Calculated properties

With r2SCAN meta-GGA, we obtain for VCr3 in Fm-3m an interband ε2 (3 eV) of 29 and an interband ε2 (5 eV) of 9.9.